compound  symmetry  system  method  remark  result
Ta3WRu2  P4/mmm  -  r2SCAN+SOC  doubtful: it includes the strain energy of another functional's geometry  heat of formation -0.34 eV/atom
SrBa2SeO6  No. 225  H dopant on an O site (HO), substitution level 1/24  r2SCAN  doubtful: a missing or small moment may come from starting with too little spin, or none  substitution energy 4.18 eV
Cu3Au-type Ni3Pt  -  -  PBEsol  -  electronic density of states near the Fermi level (within about 0.4 eV) 1.506 states/eV per atom; maximum spin magnetic moment on a single atom 0.709 μB
InSiTe3  P-31m  Re substituting for Si, 16.7% Re  TPSSh  -  total magnetization of the cell 1 μB; maximum spin magnetic moment on a single atom 0.713 μB
yttrium lutetium niobium oxide (YLuNb2O8)  No. 3  -  B1WC  -  calculated largest energy gap near the Fermi level 4.849 eV; calculated E_gap (HOMO-LUMO) 4.849 eV
Sc2RhPd  P4/mmm  (110) surface, 9.0 Å film  PBEsol  -  calculated VBM–CBM gap 0.00 eV
ordered HfS0.2Se1.8  No. 1  Te dopant on a Se site (TeSe) (site 7 of 9), substitution level 1/18  r2SCAN+D3(BJ)  -  lattice parameter along the a axis 3.751 angstrom; unit-cell edge length b 6.235 angstrom; c lattice constant 16.29 angstrom; average bond length at the dopant site (3 nearest neighbors) 2.861 angstrom; volume change per atom 1.532 %
Sc4Ir2Rh intermetallic  No. 166  (0001) face, film thickness 7.3 Å  r2SCAN+D3(BJ)-ATM+SOC  -  surface energy σ 1.37 J m⁻²
ZrP2O7  Pnnm  (001) surface, 5.4 Å film  PBEsol  -  E_vac − E_CBM 4.79 eV
yttrium scandium indium nitride (YSc3In2N6)  No. 156  -  HSE06  -  calculated largest energy gap near the Fermi level 1.544 eV; calculated E_gap (HOMO-LUMO) 1.544 eV
bismuth antimonide (BiSb3)  No. 166  -  MACE-MPA-0 (machine-learned potential)  -  heat of formation 0.00 eV/atom
TlSe-type In0.5Ga0.5Se  -  (1 0 0) face, film thickness 8.1 Å  v2-sregTM  -  calculated VBM–CBM gap 0.00 eV